Computed values

| Formula | Symmetry | System | Theory | Remark | Result |
|---|---|---|---|---|---|
| CdLaCuGa2 | I-4m2 | - | MACE-MPA-0 (machine-learned potential) | - | lowest optical phonon at the zone centre (negative if imaginary) 45.88 cm⁻¹ |
| tetragonal IrPtSn$_{4}$ | P4/mmm | - | vdW-DF | - | volume 24.2 Å³/atom |
| tetragonal Mo$_{2}$Al$_{3}$ | P4/m | - | DFT (PBEsol) | - | volume 15.0 Å³/atom |
| tetragonal CoCu$_{5}$ | P4/mmm | on the lattice of CoPt5 | MACE-MPA-0 (machine-learned potential) | without LO-TO splitting | top optical phonon 142 cm-1 |